DFT results

Ta4SiSb2 (I4/mcm, #140); r2SCAN; avg. Im ε_inter for λ from 800 to 2500 nm 24